Simulation summary

TlPdF3 (Pm-3m) was studied in HSE, where its density of states within about 0.2 eV of the Fermi level equals 0.239 states/eV per atom, its elastic constant C11 equals 71.77 GPa, its elastic constant C12 equals 80.09 GPa and its elastic constant C44 equals 17.00 GPa.
Ba5AuZn4 (P4/mmm) (-0.75% strain applied along the [100] axis) was studied in HSE, where its volume equals 34.4 Å³ per atom.
CoPdNi4 (C2/m) (-3% strain applied along the [100] axis) was studied in EAM (force field), where its energy relative to the unstrained cell equals 3.164 meV/atom and its uniaxial stress, positive in tension equals -2.712 GPa.
Sn6S5 (C2/m) was studied in revTPSS, where its density of states within about 0.4 eV of the Fermi level equals 0.274 states/eV per atom.
Within PET-OMAD-S (machine-learned potential), ScNbP2 (P4/mmm) (remark: without LO-TO splitting) is found to have a highest zone-center phonon of 379 cm⁻¹.
Within r²SCAN, Cr3Au5 (Cmmm) (+1.5% biaxial strain in the (001) plane) (remark: not the ground state) is found to have a calculated band gap of 0.00 eV.
CaNiO2 (P4/mmm) was studied in LDA (VWN), where its magnetic moment equals 0.11 μB per atom.
Within r²SCAN, SbTeSe3 (P21/m) (under an applied pressure of 4.5 GPa) is found to have a volume of 25.7 Å³ per atom.